Computed values

With PBEsol, we obtain for LTO lanthanum cuprate (+1% biaxial strain in the (001) plane) a mean density of states in a window of roughly ±0.4 eV centred on E_F of 0.153 states/eV per atom, an E(ε) − E(0) of 1.592 meV/atom and an average in-plane stress (tensile positive) of 2.054 GPa.